{"formula": "Mg7S5Se2", "sg": "R-3m", "case": "-2.4% biaxial strain in the (0001) plane", "xc": "r²SCAN", "volume [Å^3/atom]": 17.7}
{"formula": "cesium yttrium thallium selenide CsY2TlSe4", "sg": "P-6m2", "xc": "MS2", "calculated direct band gap [eV]": 2.678}
{"formula": "Sc-Fe-Al compound Sc4FeAl3", "sg": "P4/mmm", "case": "(001) in-plane biaxial strain of +2.4%, no out-of-plane cell relaxation", "xc": "r²SCAN", "remark": "doubtful", "strain energy [meV atom⁻¹]": 12.74}
{"formula": "strontium barium yttrium telluride SrBa2YTe4", "sg": "P2/m", "xc": "AM05", "calculated electronic band gap [eV]": 0.00}
{"formula": "iron vanadium indium nitride FeV2InN", "sg": "P4/mmm", "case": "parallel spin configuration", "xc": "PBEsol", "lattice parameter along the a axis [Å]": 3.947, "cell parameter along the c axis [Å]": 3.898, "density [g/cm^3]": 7.834, "mean distance to the closest neighbouring atom [Å]": 2.124}
{"formula": "lanthanum gold telluride LaAuTe2", "sg": "Pnnm", "xc": "r²SCAN", "ΔH_f [eV/atom]": -1.15}
{"formula": "Rb2RuF6", "sg": "P-3m1", "xc": "r²SCAN", "N(E) within ~0.2 eV of E_F [states/eV per atom]": 0.602, "spin polarization P close to the Fermi level [%]": -100, "maximum local spin moment [Bohr magnetons]": 1.324}
{"formula": "C6H2Br2N2O", "sg": "P2_12_12_1", "case": "under 1 GPa pressure", "xc": "HSE06+D3", "calculated electronic band gap [eV]": 2.81}
{"formula": "tetragonal pentaerythritol (C5H12O4)", "case": "under 8 GPa pressure", "xc": "r2SCAN+D3(BJ)", "direction-averaged hole mass m_h (harmonic mean) [m_e]": 1.847}
{"formula": "Co-Pd compound Co3Pd", "sg": "P-6m2", "case": "FM spin arrangement", "xc": "r²SCAN", "N(E) within ~0.2 eV of E_F [states/eV per atom]": 0.775, "mean carrier speed at the Fermi energy [10⁵ m/s]": 3.593, "spin polarization P close to the Fermi level [%]": -66.69, "maximum local spin moment [Bohr magnetons]": 1.929}
{"formula": "Pt-Cu-Al compound Pt2CuAl", "sg": "P4/mmm", "xc": "PBEsol", "ΔH_f [eV/atom]": -0.71}
{"formula": "C2H4O2SSe", "sg": "Pc", "case": "-3% uniaxial strain along [010], other dimensions held", "xc": "DD-PBE0", "calculated electronic band gap [eV]": 5.91}
{"formula": "Mo-Fe-Pt compound MoFe2Pt", "sg": "I-4m2", "xc": "PBEsol", "Voigt–Reuss–Hill shear modulus [GPa]": 114.7, "polycrystalline Young's modulus (Hill) [GPa]": 298.1, "elastic tensor component C11 [GPa]": 337.0, "elastic tensor component C12 [GPa]": 218.1, "elastic tensor component C13 [GPa]": 191.7, "elastic tensor component C33 [GPa]": 350.6}
{"formula": "tantalum tungsten titanium carbide TaWTi2C4", "sg": "C2/m", "xc": "r²SCAN", "N(E) within ~0.2 eV of E_F [states/eV per atom]": 0.331}
{"formula": "cesium manganese bromide CsMnBr3", "sg": "P6_3/mmc", "case": "biaxially strained by -2% in the (0001) plane", "xc": "HSE06", "remark": "not the ground state", "calculated electronic band gap [eV]": 3.47}
{"formula": "W4Se5S3", "sg": "Cm", "xc": "r2SCAN+D3(BJ)", "remark": "doubtful", "conduction-band effective mass [m_e]": 0.51}
{"formula": "K2Ag2TiSe4", "sg": "C222", "xc": "B3PW91", "calculated electronic band gap [eV]": 2.63}
{"formula": "Pd-Ag compound Pd3Ag2", "sg": "P4/mmm", "case": "biaxially strained by -1% in the (001) plane", "xc": "r²SCAN", "volume [Å^3/atom]": 15.7}
{"formula": "InLu5N6", "sg": "C2/m", "xc": "HSEsol", "calculated electronic band gap [eV]": 1.63}
{"formula": "potassium magnesium hydride K2MgH4", "sg": "I4/mmm", "xc": "GW (G0W0 from PBEsol)", "calculated electronic band gap [eV]": 5.69}
{"formula": "manganese cobalt boride MnCoB2", "sg": "Pmc2_1", "case": "under 2 GPa pressure", "xc": "PBEsol", "volume [Å^3/atom]": 7.8}
{"formula": "CGa4Cl6O", "sg": "R3m", "xc": "LDA", "volume [Å^3/atom]": 23.2}
{"formula": "Ta-Mo-W-Al compound TaMo2W3Al2", "sg": "C2", "case": "biaxially strained by -1% in the (001) plane", "xc": "PET-OMat-S (machine-learned potential)", "strain energy [meV atom⁻¹]": 4.682, "average in-plane stress (tensile positive) [GPa]": -4.821}
{"formula": "bismuth titanium fluoride BiTiF6", "sg": "R-3", "case": "ε = +1.5% along [0001], all other strain components zero", "xc": "PBEsol", "net spin moment [μB/atom]": 0.12}